Computed values

Q: What does r2SCAN+rVV10 with HSE06 band edges give for a cubic Nb₃Pt(100)/4H SiC(112̄0) stack (remark: this method failed a lab check: a barrier's change between two metals on one substrate)?
A: The electron barrier is 1.68 eV and the hole barrier is 1.47 eV.

Task: estimate the r2SCAN+rVV10 with HSE06 band edges result for a hexagonal Ta₄AlC₃(0001)/tetragonal CuInSe₂(110) stack (remark: this method failed a lab check: a barrier's change between two metals on one substrate).
Answer: electron barrier -0.07 eV and hole barrier 0.81 eV

Q: What does r2SCAN+rVV10 with HSE06 band edges give for a tetragonal TiH₂(101)/cubic Si(100) stack (remark: this method failed a lab check: a barrier's change between two metals on one substrate)?
A: The electron barrier is 0.55 eV and the hole barrier is 0.57 eV.

Task: estimate the r2SCAN+rVV10 with HSE06 band edges result for Fm-3m PtSn2(110) on F-43m AlSb(110) (remark: this method failed a lab check: a barrier's change between two metals on one substrate).
Answer: electron barrier 1.04 eV and hole barrier 0.51 eV

Task: estimate the r2SCAN+rVV10 with HSE06 band edges result for CuZn(110)/HfO₂(111) (baddeleyite structure).
Answer: electron barrier 1.75 eV

Q: What does r2SCAN with HSE06 band edges give for InP(110) contacted by ScB₁₂ (remark: this method failed its lab check)?
A: The electron barrier is -0.21 eV and the hole barrier is 1.54 eV.

Q: What does r2SCAN with HSE06 band edges give for AlGaAs₂(001) contacted by PdBi₂ (remark: this method failed its lab check)?
A: The electron barrier is 1.04 eV and the hole barrier is 0.70 eV.

Task: estimate the r2SCAN with HSE06 band edges result for 6H-SiC(0001̄) contacted by LaTe (remark: this method failed its lab check).
Answer: electron barrier 2.38 eV and hole barrier 0.53 eV

Q: What does r2SCAN+rVV10 with HSE06 band edges give for a Co2Si-type Ni₂Ge(001)/K2NiF4-type Ba₂ZrS₄(001) stack (remark: this method failed a lab check: a barrier's change between two metals on one substrate)?
A: The electron barrier is -0.55 eV and the hole barrier is 1.92 eV.

Task: estimate the r2SCAN with HSE06 band edges result for InGaAs₂(110) contacted by ScCu (remark: this method failed its lab check).
Answer: electron barrier -0.16 eV and hole barrier 0.67 eV

Task: estimate the r2SCAN with HSE06 band edges result for c-BN(110) contacted by RhO₂ (remark: this method failed its lab check).
Answer: electron barrier 4.53 eV and hole barrier 1.26 eV

Q: What does r2SCAN+rVV10 with HSE06 band edges give for a body-centered cubic Mo(100)/orthorhombic Mg₂SiO₄(010) stack (remark: this method failed a lab check: a barrier's change between two metals on one substrate)?
A: The electron barrier is 2.04 eV and the hole barrier is 4.74 eV.